Computed values

When Hf on the Sc site in cubic CaMgScIn (space group #216) (1 of 8 replaced) is calculated with SOGGA (remark: doubtful: it includes the strain energy of another functional's geometry), the substitution energy is 1.11 eV.
When a neutral missing Se atom (next to 2 Mo and 1 Sn) in monoclinic SnMoSe$_{4}$ (space group #8) (36-atom host supercell, chemical potentials taken from the elemental phases) is calculated with PET-OMat-S (machine-learned potential) (remark: doubtful: it includes the strain energy of another functional's geometry), the defect formation enthalpy ΔH$_{f}$ is 1.47 eV.
When Ni2PtAuBi6 (space group Pm) is calculated with hybrid DFT (HSE06), the calculated VBM–CBM gap is 0.00 eV.
When orthorhombic Ta$_{3}$V$_{3}$Co$_{10}$ (space group #44) is calculated with PET-OMat-S (machine-learned potential), the B$_{0}$ is 222 GPa.